First-principles data

Q: What does r²SCAN+rVV10 give for the reaction Hf(CH3COO)2* + 2 F* → Hf vacancy + HfF2(CH3COO)2(g) at a top Hf atom (originally bonded to already come out onto the surface, 6.3 Å from its site, and has 6 F) on fluorinated monoclinic HfO2(-111), with 18.3 F per nm² (in a rebuilt form of the surface, 1.31 nm² cell) (remark: not checked against measurements; crowded by its periodic images; the surface has many rebuilt forms, and lower ones may exist; the surface is metastable, as it has a lower form)?
A: The etch product desorption energy is 3.77 eV.

Task: estimate the r²SCAN+rVV10 result for the reaction AlI2* + F* → AlFI2(g) at the added Al atom (originally bonded to 5 F) on α-AlF3(01-12) with one extra AlF3 formula unit (1.92 nm^2 surface supercell) (remark: not checked against measurements; a state may be metastable).
Answer: etch product desorption energy 3.02 eV

Q: What does RPBE//r²SCAN+rVV10 give for the reaction Al(CO)2* + 3 F* → Al vacancy + AlF3(CO)2(g) at a top Al atom (originally bonded to 2 O and 2 F) on amorphous Al2O3 with 7.2 F per nm² (1.11 nm² cell) (remark: not checked against measurements; a state may be metastable; one patch of a glass that a learned potential made; the surface is metastable, as it has a lower form)?
A: The etch product desorption energy is -0.52 eV.

Task: estimate the ωB97M-V//r²SCAN+rVV10 result for the reaction Hf(acac)2* + 2 F* → Hf vacancy + HfF2(acac)2(g) at a top Hf atom (originally bonded to 6 F) on HfF4 surface with (100) orientation (1.52 nm^2 surface supercell) (remark: not checked against measurements; a state may be metastable).
Answer: etch product desorption energy 4.58 eV